First-principles data

amorphous InGaZnO4, Zn atom (bonded to 3 O and 1 H; to 4 O without the defect; 1.88 Å from the defect) at an O vacancy holding one H (charge +1; as H on metal; the missing O was bonded to 1 In and 3 Zn; nearest metals Zn at 1.9 Å, Zn at 2.0 Å, In at 2.0 Å, Zn at 2.8 Å and Zn at 3.3 Å) by LAK on r²SCAN geometries (remark: such values missed their lab check; a learned potential made the glass; includes a lasting rearrangement of the glass) → zinc-67 quadrupolar coupling C_Q -23.3 MHz
amorphous InGaZnO_x (In/Ga/Zn molar ratio 1/1/2), Zn atom (bonded to 4 O; 3.21 Å from the defect) at an O vacancy holding one H (charge -1; as H on metal; the missing O was bonded to 1 Ga and 2 Zn; nearest metals Ga at 1.8 Å, Zn at 2.0 Å, Zn at 2.6 Å, Zn at 3.2 Å and Zn at 3.7 Å) by r2SCAN meta-GGA (remark: such values missed their lab check; a learned potential made the glass; it may ionize in a larger cell; metals trap two of the electrons, and in HSE06 such forms are almost never as stable as charge +1; includes a lasting rearrangement of the glass) → zinc-67 quadrupolar coupling C_Q 16.0 MHz, asymmetry parameter of the nuclear quadrupole interaction 0.61
amorphous indium-zinc oxide (1:3 In:Zn), Zn atom (neighbours O at 1.90, 1.95, 2.03 and 2.13 Å; nearest metal Zn at 2.71 Å; 2.55 Å from the defect) at interstitial H (charge +1; as a hydroxyl; nearest metals Zn at 2.5 Å, Zn at 2.5 Å, Zn at 2.6 Å, Zn at 2.6 Å and Zn at 2.6 Å) by LAK on r²SCAN geometries (remark: such values missed their lab check; a learned potential made the glass; includes a lasting rearrangement of the glass) → zinc-67 quadrupolar coupling C_Q -27.5 MHz, asymmetry parameter of the nuclear quadrupole interaction 0.87
amorphous InGaZnO_x (In/Ga/Zn molar ratio 1/3/2), Zn atom (bonded to 4 O; 2.50 Å from the defect) at interstitial H (charge -1; as a hydroxyl; nearest metals Ga at 2.4 Å, Zn at 2.5 Å, Zn at 2.5 Å, Zn at 2.7 Å and Ga at 2.7 Å) by HSE06 on r²SCAN geometries (remark: such values missed their lab check; a learned potential made the glass; metals trap two of the electrons, and in HSE06 such forms are almost never as stable as charge +1; includes a lasting rearrangement of the glass) → zinc-67 quadrupolar coupling C_Q -19.1 MHz
amorphous Ga-Zn oxide (Ga:Zn = 1:5), Zn atom (bonded to 4 O; 2.66 Å from the defect) at interstitial H (charge +1; as a hydroxyl; nearest metals Zn at 2.6 Å, Zn at 2.7 Å, Zn at 2.8 Å, Zn at 3.0 Å and Zn at 3.0 Å) by r2SCAN meta-GGA (remark: such values missed their lab check; a learned potential made the glass; includes a lasting rearrangement of the glass) → zinc-67 quadrupolar coupling C_Q 17.1 MHz, asymmetry parameter of the nuclear quadrupole interaction 0.47
amorphous In-Ga-Zn oxide (In:Ga:Zn = 2:1:3), Zn atom (bonded to 4 O; 3.54 Å from the defect) at an O vacancy (charge +2; the missing O was bonded to 1 In, 1 Ga and 2 Zn; nearest metals Zn at 2.1 Å, Zn at 2.1 Å, In at 2.4 Å, Ga at 2.6 Å and In at 3.0 Å) by HSE06 on r²SCAN geometries (remark: such values missed their lab check; a learned potential made the glass) → zinc-67 quadrupolar coupling C_Q -6.4 MHz
amorphous InGaZnO_x (In/Ga/Zn molar ratio 1/4/1), Zn atom (with a share of the trapped electrons; neighbours O at 1.94, 1.97 and 2.19 Å; nearest metal Ga at 2.37 Å; 2.88 Å from the defect) at interstitial H (charge -1; as a hydroxyl; nearest metals Ga at 2.4 Å, Ga at 2.4 Å, Ga at 2.4 Å, Ga at 2.5 Å and Ga at 2.8 Å) by HSE06 on r²SCAN geometries (remark: such values missed their lab check; a learned potential made the glass; it may ionize in a larger cell; metals trap two of the electrons, and in HSE06 such forms are almost never as stable as charge +1) → zinc-67 quadrupolar coupling C_Q 21.3 MHz, asymmetry parameter of the nuclear quadrupole interaction 0.56
amorphous InGaZnO_x (In/Ga/Zn molar ratio 1/1/4), Zn atom (bonded to 4 O; 3.64 Å from the defect) at an O vacancy (charge +2; the missing O was bonded to 2 Ga and 1 Zn; nearest metals Zn at 2.6 Å, Ga at 3.0 Å, Zn at 3.1 Å, Ga at 3.1 Å and In at 3.1 Å) by LAK on r²SCAN geometries (remark: such values missed their lab check; a learned potential made the glass; includes a lasting rearrangement of the glass; the sign means little, as η is near 1) → zinc-67 quadrupolar coupling C_Q -16.6 MHz
amorphous In-Ga-Zn oxide (In:Ga:Zn = 1:3:6), Zn atom (bonded to 4 O and 1 H; to 4 O without the defect; 2.08 Å from the defect) at interstitial H (charge -1; as H on metal; nearest metals Ga at 1.6 Å, Zn at 2.1 Å, In at 2.7 Å, Zn at 3.2 Å and Ga at 3.3 Å) by LAK on r²SCAN geometries (remark: such values missed their lab check; a learned potential made the glass; usually not the lowest form at this charge; includes a lasting rearrangement of the glass) → zinc-67 quadrupolar coupling C_Q -23.6 MHz
amorphous In-Zn oxide (In:Zn = 1:1), Zn atom (bonded to 4 O; 2.13 Å from the defect) at an O vacancy holding one H (charge -1; as H on metal; the missing O was bonded to 2 In and 1 Zn; nearest metals In at 1.9 Å, Zn at 2.1 Å, In at 2.2 Å, In at 3.2 Å and Zn at 3.6 Å) by HSE06 on r²SCAN geometries (remark: such values missed their lab check; a learned potential made the glass; the structure isn't a minimum in HSE06; it may ionize in a larger cell; metals trap two of the electrons, and in HSE06 such forms are almost never as stable as charge +1) → zinc-67 quadrupolar coupling C_Q 17.7 MHz
amorphous InGaZnO_x (In/Ga/Zn molar ratio 2/1/2), Zn atom (bonded to 4 O at 1.85 to 2.04 Å), undefected host, quenched structure no. 4 by HSE06 on r²SCAN geometries (remark: such values missed their lab check; a learned potential made the glass) → zinc-67 quadrupolar coupling C_Q -26.2 MHz
amorphous InGaZnO_x (In/Ga/Zn molar ratio 3/1/2), Zn atom (bonded to 4 O; 3.31 Å from the defect) at interstitial H (charge -1; as a hydroxyl; nearest metals Ga at 2.4 Å, In at 2.6 Å, In at 2.7 Å, Zn at 3.3 Å and In at 3.6 Å) by LAK on r²SCAN geometries (remark: such values missed their lab check; a learned potential made the glass; it may ionize in a larger cell; metals trap two of the electrons, and in HSE06 such forms are almost never as stable as charge +1) → zinc-67 quadrupolar coupling C_Q -29.8 MHz